Simulation summary

Crystal  Space group  System  Method  Remark  Result
cubic AlB3N4  P-43m, No. 215  -0.5% axial strain in the [110] direction  DFT-r2SCAN  -  mass density 3.441 g/cm3; nearest-neighbor distance averaged over all atoms 1.635 Å; shortest Al–neighbor distance in the first coordination shell 1.772 Å; first-shell Al bond distance (max.) 1.774 Å; average strain perpendicular to the loading direction 0.088 %
tetragonal SrPb2Bi  P4/mmm, No. 123  (110) biaxial strain, ε = +0.8%  PET-OMat-S (machine-learned potential)  without LO-TO splitting  highest optical phonon frequency at Γ 113 cm^-1
rhombohedral Al5As3Bi2  R3m, No. 160  same cell size and shape as Al5As3Sb2  DFT-PBEsol  -  softest optical mode frequency at q = 0 (negative if unstable) 25.97 cm^-1
orthorhombic Li2SiS3  Cmc21, No. 36  at 4 GPa  DFT-r2SCAN  -  ε_s 6.3